DFT results

C5H7BClNO2 (Pc) by r²SCAN+rVV10 => elastic constant (C46) 7.6 GPa
Ni₂RhP (Cmcm) by r2SCAN => elastic constant (C11) 316 GPa, elastic constant (C12) 200 GPa, elastic constant (C13) 193 GPa, elastic constant (C22) 367 GPa, elastic constant (C23) 184 GPa, elastic constant (C33) 293 GPa
ZnGaAlTe₄ (I4̄) by r²SCAN+rVV10 => elastic constant (C11) 56.9 GPa, elastic constant (C12) 26.7 GPa, elastic constant (C13) 28.3 GPa, elastic constant (C33) 56.7 GPa, elastic constant (C44) 31.4 GPa, elastic constant (C66) 31.1 GPa
Ca₂Au₄InGe₃ (P4̄m2) by r2SCAN => elastic constant (C11) 108 GPa, elastic constant (C12) 51.0 GPa, elastic constant (C13) 74.7 GPa, elastic constant (C33) 130 GPa, elastic constant (C44) 22.6 GPa, elastic constant (C66) 20.0 GPa
SrAg₂Au₃ (P6/mmm) by r2SCAN => elastic constant (C11) 124 GPa, elastic constant (C12) 68.6 GPa, elastic constant (C13) 71.7 GPa, elastic constant (C33) 161 GPa, elastic constant (C44) 26.5 GPa
La2Ni4SbP3 (P-4m2) by r2SCAN => elastic constant (C11) 182 GPa, elastic constant (C12) 100 GPa, elastic constant (C13) 101 GPa, elastic constant (C33) 202 GPa, elastic constant (C44) 70.2 GPa, elastic constant (C66) 56.8 GPa
Y2NiMnO6 (C2/m) by r²SCAN+U => elastic constant (C46) -10.9 GPa
Gd₂OS₂ (P2₁/c) by r2SCAN => elastic constant (C44) 47.9 GPa, elastic constant (C55) 37.0 GPa, elastic constant (C66) 55.0 GPa, elastic constant (C15) -10.8 GPa, elastic constant (C25) -1.7 GPa, elastic constant (C35) -5.2 GPa
TiNb₂Mn₃ (P4/mmm) by r2SCAN => elastic constant (C11) 398 GPa, elastic constant (C12) 106 GPa, elastic constant (C13) 101 GPa, elastic constant (C33) 395 GPa, elastic constant (C44) 58.2 GPa, elastic constant (C66) 67.0 GPa
BaSr₇Mn₃Ti₅O₂₄ (Cm) by r²SCAN+U => elastic constant (C11) 348 GPa, elastic constant (C12) 93.8 GPa, elastic constant (C13) 107 GPa, elastic constant (C22) 344 GPa, elastic constant (C23) 109 GPa, elastic constant (C33) 334 GPa
TlCu₂Te₂ (I4/mmm) by r2SCAN => elastic constant (C11) 64.3 GPa, elastic constant (C12) 22.5 GPa, elastic constant (C13) 24.0 GPa, elastic constant (C33) 52.9 GPa, elastic constant (C44) 14.1 GPa, elastic constant (C66) 7.6 GPa
LaNi₂PtB (Imma) by r2SCAN => elastic constant (C44) 57.9 GPa, elastic constant (C55) 64.5 GPa, elastic constant (C66) 42.9 GPa
ScAlTe₃ (Ama2) by r²SCAN+rVV10 (remark: elastically unstable) => elastic constant (C11) 68.7 GPa, elastic constant (C12) 9.5 GPa, elastic constant (C13) 17.2 GPa, elastic constant (C22) 20.7 GPa, elastic constant (C23) 4.0 GPa, elastic constant (C33) 72.4 GPa
Ba₃AgTa₂O₉ (C2/m) by r2SCAN (remark: elastically unstable) => elastic constant (C44) -33.2 GPa, elastic constant (C55) 75.6 GPa, elastic constant (C66) 29.0 GPa, elastic constant (C15) 22.6 GPa, elastic constant (C25) -3.3 GPa, elastic constant (C35) 16.7 GPa
La₂Rh₄AuSb₃ (P4̄m2) by r2SCAN => elastic constant (C11) 167 GPa, elastic constant (C12) 83.1 GPa, elastic constant (C13) 123 GPa, elastic constant (C33) 169 GPa, elastic constant (C44) 42.5 GPa, elastic constant (C66) 20.2 GPa
NiAuZn2 (P4/mmm) by r2SCAN => elastic constant (C11) 158 GPa, elastic constant (C12) 151 GPa, elastic constant (C13) 147 GPa, elastic constant (C33) 153 GPa, elastic constant (C44) 74.8 GPa, elastic constant (C66) 79.5 GPa
Bi3TiNbO9 (P21) by r2SCAN => elastic constant (C46) 1.9 GPa
Rb₂O₂H₂SeCl₄ (Cmc2₁) by r2SCAN => elastic constant (C11) 23.1 GPa, elastic constant (C12) 12.1 GPa, elastic constant (C13) 8.4 GPa, elastic constant (C22) 25.9 GPa, elastic constant (C23) 11.9 GPa, elastic constant (C33) 25.8 GPa
CsCrBr3 (C2/c) by r²SCAN+U+rVV10 => elastic constant (C44) 3.1 GPa, elastic constant (C55) 6.1 GPa, elastic constant (C66) 12.0 GPa, elastic constant (C15) 0.9 GPa, elastic constant (C25) -0.2 GPa, elastic constant (C35) -3.8 GPa
Co₄PdAl₅ (P4/mmm) by r2SCAN => elastic constant (C11) 284 GPa, elastic constant (C12) 116 GPa, elastic constant (C13) 131 GPa, elastic constant (C33) 266 GPa, elastic constant (C44) 137 GPa, elastic constant (C66) 137 GPa
Ca₃Ag₄Al₇ (C2/m) by r2SCAN => elastic constant (C11) 125 GPa, elastic constant (C12) 39.3 GPa, elastic constant (C13) 41.2 GPa, elastic constant (C22) 129 GPa, elastic constant (C23) 56.5 GPa, elastic constant (C33) 104 GPa
Y₂Pt₅B (Cm) by r2SCAN => elastic constant (C11) 209 GPa, elastic constant (C12) 111 GPa, elastic constant (C13) 122 GPa, elastic constant (C22) 263 GPa, elastic constant (C23) 122 GPa, elastic constant (C33) 219 GPa
Hf5FeRu4 (P4/mmm) by r2SCAN => elastic constant (C11) 392 GPa, elastic constant (C12) 102 GPa, elastic constant (C13) 103 GPa, elastic constant (C33) 388 GPa, elastic constant (C44) 82.2 GPa, elastic constant (C66) 84.3 GPa
SrY₂PtO₅ (P4/mbm) by r2SCAN => elastic constant (C11) 216 GPa, elastic constant (C12) 118 GPa, elastic constant (C13) 92.5 GPa, elastic constant (C33) 287 GPa, elastic constant (C44) 25.3 GPa, elastic constant (C66) 84.6 GPa
CoTi₂S₄ (C2/m) by r2SCAN => elastic constant (C46) -12.5 GPa
BaSrAgAu (Amm2) by r2SCAN => elastic constant (C11) 50.3 GPa, elastic constant (C12) 26.3 GPa, elastic constant (C13) 25.1 GPa, elastic constant (C22) 46.0 GPa, elastic constant (C23) 20.3 GPa, elastic constant (C33) 46.4 GPa
reznitskyite (CaMgVO₄F) by r2SCAN (remark: elastically unstable) => elastic constant (C44) 17.1 GPa, elastic constant (C55) 52.5 GPa, elastic constant (C66) 28.2 GPa, elastic constant (C15) 31.0 GPa, elastic constant (C25) -3.7 GPa, elastic constant (C35) -5.7 GPa
Ti₄AuIn₃ (P4/mmm) by r2SCAN => elastic constant (C11) 193 GPa, elastic constant (C12) 57.3 GPa, elastic constant (C13) 75.7 GPa, elastic constant (C33) 175 GPa, elastic constant (C44) 84.0 GPa, elastic constant (C66) 43.7 GPa
MnIr₂Zn (Fm3̄m) by r2SCAN => elastic constant (C11) 313 GPa, elastic constant (C12) 192 GPa, elastic constant (C44) 157 GPa
Sr2Pd4SnAs3 (P-4m2) by r2SCAN => elastic constant (C11) 121 GPa, elastic constant (C12) 58.6 GPa, elastic constant (C13) 85.7 GPa, elastic constant (C33) 129 GPa, elastic constant (C44) 30.6 GPa, elastic constant (C66) 25.9 GPa
Rh3Sb (Pm-3m) by r2SCAN => elastic constant (C11) 350 GPa, elastic constant (C12) 165 GPa, elastic constant (C44) 129 GPa
Ca₃Ag₂Zn (Cmmm) by r2SCAN => elastic constant (C11) 59.4 GPa, elastic constant (C12) 29.6 GPa, elastic constant (C13) 29.9 GPa, elastic constant (C22) 59.3 GPa, elastic constant (C23) 29.9 GPa, elastic constant (C33) 57.1 GPa